Simulation summary

Calculations on CaNiSi2O6 (C2/c) with DFT (r2SCAN) yield a calculated density of 3.82 g/cm³, an energy relative to competing phases of -10 meV atom⁻¹ and an atomisation energy per atom of 6.10 eV atom⁻¹.